Q: What does DFT (PBEsol) give for Co2Pt2Ni3(100) [C2/m] (8.0 Å slab)?
A: The surface energy is 2.7 J/m².

Task: estimate the DFT (PBEsol) result for Sc4FeAl3(110) [P4/mmm] (6.8 Å slab).
Answer: surface energy 1.7 J/m²

Task: estimate the vdW-DF2 result for the (001) surface of ScNiGa2 [Cmcm] (6.4 Å film) (remark: doubtful: it includes the strain energy of another functional's geometry).
Answer: surface energy 1.2 J/m²

Task: estimate the hybrid DFT (HSE06) result for NiAuSnSb(11-20) [P3m1] (4.1 Å slab) (remark: doubtful: it includes the strain energy of another functional's geometry).
Answer: surface energy 0.7 J/m²

Q: What does r²SCAN+rVV10 give for the (10-11) surface of Pd2Ni3 [R-3m] (4.5 Å film) (remark: doubtful: it includes the strain energy of another functional's geometry)?
A: The surface energy is 2.3 J/m².

Task: estimate the DFT (r2SCAN) result for Ni3GeSe4(100) [I-42m] (8.1 Å slab).
Answer: surface energy 0.7 J/m²

Q: What does hybrid DFT (HSE06) give for BeCd3S4(100) [I-42m] (14.0 Å slab)?
A: The surface energy is 1.1 J/m².

Task: estimate the PET-OMAD-S (machine-learned potential) result for C14 Laves phase ScTc2(10-10) [P63/mmc] (13.5 Å slab).
Answer: surface energy 2.4 J/m²

Q: What does hybrid DFT (HSE06) give for the (100) surface of Zr2Ge [I4/mmm] (7.8 Å film) (remark: doubtful: it includes the strain energy of another functional's geometry)?
A: The surface energy is 1.9 J/m².

Task: estimate the hybrid DFT (HSE06) result for Ta2SnO6(010) [C2/m] (5.8 Å slab).
Answer: surface energy 0.8 J/m²

Q: What does DFT-LDA give for the (11-20) surface of delafossite PdCoO2 [R-3m] (8.4 Å film) (remark: doubtful: it includes the strain energy of another functional's geometry)?
A: The surface energy is 2.0 J/m².

Task: estimate the DFT (r2SCAN) result for Ba3IrO7(100) [P4/mbm] (3.9 Å slab).
Answer: surface energy 0.6 J/m²

Task: estimate the SevenNet-0 (machine-learned potential) result for SmSF(100) [P4/nmm] (5.8 Å slab).
Answer: surface energy 0.9 J/m²

Task: estimate the PET-OMat-S (machine-learned potential) result for the (010) surface of Y6RuRh5 [Cmmm] (14.3 Å film).
Answer: surface energy 1.2 J/m²

Q: What does HSE03 give for the (001) surface of AuAl8 [I4/mmm] (6.0 Å film) (remark: doubtful: it includes the strain energy of another functional's geometry)?
A: The surface energy is 1.0 J/m².

Q: What does HSE12s give for Ag2SiTe3(010) [Cmc21] (3.8 Å slab) (remark: doubtful: it includes the strain energy of another functional's geometry)?
A: The surface energy is 0.2 J/m².

Task: estimate the HISS result for PtPd2Te6(10-10) [R-3] (8.1 Å slab) (remark: doubtful: it includes the strain energy of another functional's geometry).
Answer: surface energy 0.7 J/m²

Task: estimate the MACE-MPA-0 (machine-learned potential) result for BaMg2AgGa(100) [I4mm] (9.3 Å slab).
Answer: surface energy 0.6 J/m²

Task: estimate the DFT (r2SCAN) result for a (010)-oriented surface of thallium monofluoride (TlF) [Pmmn] (13.3 Å slab).
Answer: surface energy 0.2 J/m²

Q: What does DFT (r2SCAN) give for V4Ru3Co(110) [P4/mmm] (8.4 Å slab) (remark: doubtful)?
A: The surface energy is 2.6 J/m².

Q: What does r²SCAN+rVV10+SOC give for Pd2AgCu3(101) [P4/mmm] (5.7 Å slab)?
A: The surface energy is 2.0 J/m².

Task: estimate the WC result for the (110) surface of MoIr2Al [P4/mmm] (8.0 Å film) (remark: doubtful: it includes the strain energy of another functional's geometry).
Answer: surface energy 3.0 J/m²

Task: estimate the DFT-LDA result for SrMgAu2Ga2(10-10) [P-3m1] (7.7 Å slab) (remark: doubtful: it includes the strain energy of another functional's geometry).
Answer: surface energy 1.2 J/m²

Task: estimate the hybrid DFT (HSE06) result for La2AuGe(110) [P4/mmm] (7.7 Å slab) (remark: doubtful: it includes the strain energy of another functional's geometry).
Answer: surface energy 0.7 J/m²

Task: estimate the DFT (PBEsol) result for BaCaZn(100) [I4mm] (13.5 Å slab).
Answer: surface energy 0.6 J/m²

Task: estimate the HSEsol result for the (110) surface of Fe4Rh5Zn [P4/mmm] (8.4 Å film) (remark: doubtful: it includes the strain energy of another functional's geometry).
Answer: surface energy 2.4 J/m²

Q: What does vdW-DF-C09 give for Co2PtNi8(001) [C2/m] (5.4 Å slab) (remark: doubtful: it includes the strain energy of another functional's geometry)?
A: The surface energy is 3.5 J/m².

Q: What does optPBE-vdW give for the (110) surface of CeN [Fm-3m] (5.3 Å film)?
A: The surface energy is 2.0 J/m².

Task: estimate the PET-MAD-S 1.6 (machine-learned potential) result for the (11-20) surface of CaPtAl2 [R3m] (4.3 Å film).
Answer: surface energy 1.2 J/m²

Q: What does MEAM (force field) give for Fe3Al5(110) [P4/mmm] (6.2 Å slab)?
A: The surface energy is 1.2 J/m².

Q: What does PET-OMat-S (machine-learned potential) give for the (100) surface of SrNi2Si2N [I4/mmm] (7.6 Å film)?
A: The surface energy is 1.3 J/m².

Q: What does hybrid DFT (HSE06) give for VAgAl2(110) [P4/mmm] (9.7 Å slab) (remark: doubtful: it includes the strain energy of another functional's geometry)?
A: The surface energy is 1.6 J/m².